First-principles data

According to HISS, Ga-site Al near the a-Al2O3/a-InGaZnO4 interface (a-InGaZnO4 side, 6.3 Å from interface 1, site with 4 O nearest neighbors) (remark: one site in one model; shallow levels aren't counted) has a stable charge across the gap of amorphous InGaZnO4 of 0.00 e.
At the r²SCAN level, Si-site Ge near the a-SiO2/a-InGaZnO4 interface (a-SiO2 side, 5.7 Å from interface 2, site with 4 O nearest neighbors) (remark: one site in one model; shallow levels aren't counted) shows a stable charge across the gap of amorphous InGaZnO4 of 0.00 e.